Computed values

Within dielectric-dependent PBE0, amorphous Nb0.6Sc0.4O1.8N0.2 on InAs (remark: a learned potential made the glass; this method failed its lab check) is found to have a computed insulator gap of 4.768 eV.